DFT results

r2SCAN+rVV10 on r2SCAN geometries gives the recoil ejection of HfS4 from the surface of rearranged form of bare monoclinic HfO2(001), then modified (O replaced by S: 8.5 per nm²) (kick along the outward normal to the group HfS4 as a whole with ligands that it shared with its neighbours, which has 2 Hf-O and 7 S-Hf bonds to the surface and whose Hf lies 1.38 Å below the highest atom, 1.06 nm² cell at 0 K) (remark: not checked against measurements) an energy required to fully detach neutral HfS4 without re-optimisation of either fragment of 21.37 eV.